At the r2SCAN level, monoclinic CdSn3S4 (C2/m) shows a calculated Eg^dir of 0.913 eV.